DFT results

MoNTa (space group P4/nmm, tetragonal) | r²SCAN (remark: not checked against measurements; the lattice has imaginary phonons at 295 K in one or more functionals) | specific Sharvin conductance, (001) plane: 0.206 ×10¹⁵ S/m² | specific Sharvin conductance, (100) plane: 0.742 ×10¹⁵ S/m² | specific Sharvin conductance, (110) plane: 0.650 ×10¹⁵ S/m² | specific Sharvin conductance, (101) plane: 0.693 ×10¹⁵ S/m² | specific Sharvin conductance, (111) plane: 0.633 ×10¹⁵ S/m² | orientation-averaged ballistic conductance per unit area: 0.569 ×10¹⁵ S/m²
H-free a-SiO_xC_y with 9 at.% C (cell composition Si42C10O64), one CO molecule, most stable site in a single supercell, center 3.23 Å from the nearest unperturbed host atom, shortest guest–host distance d(C–O) = 3.12 Å, static | r²SCAN+rVV10 (remark: the glass is a bond-switching model; for the intact gas, which may also react with the glass) | highest harmonic vibrational wavenumber of the guest in the rigid glass: 2190 cm-1 | 2nd largest harmonic wavenumber of the guest species with the host immobilized: 120 cm-1 | 3rd highest harmonic frequency from the guest-only partial Hessian: 90 cm-1 | 4th highest harmonic frequency of the guest (host atoms fixed): 70 cm-1 | 5th highest harmonic frequency of the guest (host atoms fixed): 60 cm-1